vanadium monosulfide in P6_3mc, spins parallel; HSE06 hybrid DFT; largest local spin magnetic moment μ_spin: 2.601 Bohr magnetons
chromium ruthenium phosphide (CrRuP) in Pnma, at 2.5 GPa; GGA-PBEsol; largest local spin magnetic moment μ_spin: 2.289 Bohr magnetons; median optical excitation energy: 1.438 eV
copper manganese indium sulfide (CuMn2InS4) in I-42m, on the lattice of CuMn2InSe4; MS-PBEl; largest local spin magnetic moment μ_spin: 4.444 Bohr magnetons
strontium copper chloride (SrCuCl4) in I4/mcm; GGA-PBEsol; largest local spin magnetic moment μ_spin: 0.467 Bohr magnetons
cesium cobalt hydride (Cs2CoH4) in I4/mmm; r2SCAN meta-GGA; largest local spin magnetic moment μ_spin: 0.973 Bohr magnetons
cesium indium vanadium chloride (CsInVCl6) in P312, spins up-down-up-down; LDA+U; largest local spin magnetic moment μ_spin: 2.376 Bohr magnetons; energy relative to the ferromagnetically initialized solution: 0.007 meV per V atom
CoCrS2Br2, sheet; DFT-LDA; largest local spin magnetic moment μ_spin: 2.626 Bohr magnetons
C16H28CuN2O2 in C2/c, -2.25% biaxial strain in the (100) plane, other dimensions held; rVV10; largest local spin magnetic moment μ_spin: 0.540 Bohr magnetons; total energy per atom referenced to zero strain: 0.522 meV/atom; half-trace of the in-plane stress tensor (compression negative): -0.644 GPa
Sn2MnSe3S3 in Cm, +0.5% biaxial strain in the (001) plane; rVV10; largest local spin magnetic moment μ_spin: 2.990 Bohr magnetons; total energy per atom referenced to zero strain: 0.300 meV/atom; half-trace of the in-plane stress tensor (compression negative): 0.376 GPa
rubidium copper chromium iodide (Rb2CuCrI6) in P-3m1; r2SCAN0; largest local spin magnetic moment μ_spin: 3.330 Bohr magnetons
C6H23N3NiO7Se in P-1, on the lattice of C6H23N3NiO7S; r2SCAN+rVV10; largest local spin magnetic moment μ_spin: 1.638 Bohr magnetons
silver uranium fluoride (Ag2UF6) in P-62m; HSE06 hybrid DFT; largest local spin magnetic moment μ_spin: 1.966 Bohr magnetons
nickel vanadium molybdenum oxide (NiV2MoO6) in R3; HSE06 hybrid DFT (remark: not the ground state); largest local spin magnetic moment μ_spin: 1.812 Bohr magnetons
paramontroseite vanadium dioxide, -2.4% biaxial strain in the (010) plane; HSE06 hybrid DFT; largest local spin magnetic moment μ_spin: 0.806 Bohr magnetons
iron nickel sulfide (Fe3NiS6) in R-3; HSE06 hybrid DFT (remark: doubtful); largest local spin magnetic moment μ_spin: 3.827 Bohr magnetons
nickel carbodiimide in Cmcm; GGA-PBEsol; largest local spin magnetic moment μ_spin: 0.995 Bohr magnetons
silver nickel fluoride (Ag3Ni2F7) in I4/mmm, at 16 GPa; r2SCAN meta-GGA; largest local spin magnetic moment μ_spin: 1.768 Bohr magnetons
nickel selenite in Pnma, -3% biaxial strain in the (001) plane; r2SCAN meta-GGA (remark: not the ground state); largest local spin magnetic moment μ_spin: 1.694 Bohr magnetons; total energy per atom referenced to zero strain: 12.28 meV/atom; half-trace of the in-plane stress tensor (compression negative): -6.248 GPa; vs expt.: unstrained NiSeO3 (perovskite, Pnma): ordered moment = 2.11 μB (for Ni, 2.3 K, neutron powder diffraction)
Mn-Al compound MnAl2 in P4/mmm, spins 120° spiral; GGA-PBEsol (remark: doubtful); largest local spin magnetic moment μ_spin: 0.504 Bohr magnetons; energy relative to the ferromagnetically initialized state: 42.05 meV per Mn atom
calcium magnesium cobalt silicide (CaMgCo2Si2) in P-3m1, at 3 GPa; SCAN+rVV10; largest local spin magnetic moment μ_spin: 0.639 Bohr magnetons
lithium chromium iodide (Li2CrI4) in C2/m; GGA-PBEsol; largest local spin magnetic moment μ_spin: 3.627 Bohr magnetons
manganese aluminum titanium oxide (MnAl2TiO6) in R3; r2SCAN meta-GGA (remark: not the ground state); largest local spin magnetic moment μ_spin: 4.217 Bohr magnetons
Co-Pt compound Co2Pt in Cmcm, spins up-up-down-down; DFT-LDA; largest local spin magnetic moment μ_spin: 1.391 Bohr magnetons; energy relative to the state initialized with parallel spins: 148.8 meV per Co atom
Fe6SiC2F6 in P-31m; HSE06 hybrid DFT; largest local spin magnetic moment μ_spin: 3.366 Bohr magnetons
barium manganese osmium oxide (BaMnOsO6) in P312, spins parallel; HSE06 hybrid DFT; largest local spin magnetic moment μ_spin: 2.499 Bohr magnetons
cerium vanadate in C2/c, on the lattice of CeNbO4; r2SCAN meta-GGA; largest local spin magnetic moment μ_spin: 0.866 Bohr magnetons
VZr3S7Se in P3m1; rVV10; largest local spin magnetic moment μ_spin: 1.154 Bohr magnetons
CrGaB2O6 in R-3; AK13; largest local spin magnetic moment μ_spin: 2.956 Bohr magnetons
Li2EuGeS4 in I-42m, +0.75% biaxial strain in the (100) plane; M05-2X; largest local spin magnetic moment μ_spin: 6.871 Bohr magnetons
Mg4MnCd3S4Te4 in Cm; PBEsol+SOC; largest local spin magnetic moment μ_spin: 4.262 Bohr magnetons; magnitude of the largest atomic orbital magnetic moment: 0.020 Bohr magnetons
KV2S2O in P4/mmm, +0.8% biaxial strain in the (001) plane; HSE03; largest local spin magnetic moment μ_spin: 1.769 Bohr magnetons
strontium nickelate in Pm-3m; r2SCAN+rVV10 (remark: doubtful); largest local spin magnetic moment μ_spin: 0.892 Bohr magnetons